Simulation summary

FeCoB [Ima2] was studied in MACE-MPA-0 (machine-learned potential), where its mean atomic volume equals 9 Å³/atom. Within WC, hexagonal IrPb [P63/mmc, No. 194] is found to have a N(E) within ~0.4 eV of EF of 0.604 states/eV per atom. Zr4AlSiN2 [P-6m2] was studied in PBEsol, where its mean atomic volume equals 16 Å³/atom. Within PET-OMat-S (machine-learned potential), trigonal CN4V2Zr3 [P3m1, No. 156] is found to have a bulk elastic modulus of 242 GPa.